DFT results

Co on the Sc sublattice at the Σ5 (210)[001] symmetric tilt GB of Cu3Au-type Al3Sc, 1.12 nm² per solute atom; DFT-r2SCAN (remark: not checked against measurements; the solute relaxes over 1 Å off that site); segregation energy at the most stable site, relative to a substitutional site in bulk Al3Sc (negative = favorable segregation): -1.09 eV